A surface Cu atom (bonded to H and 9 Cu; level with the adsorbate-free surface's top heavy atom; one of 3 alike) beside reacted HBr (split into Br (on Cu) and H (on Cu)) on uncovered (111) face of copper (surface concentration Γ = 1.14 nm⁻²) was studied in r2SCAN+rVV10 (remark: other products may be lower), where its r(Cu-H) equals 1.72 Å, its smallest bond length d(Cu–Cu) equals 2.50 Å and its d_max(Cu–Cu) equals 2.54 Å.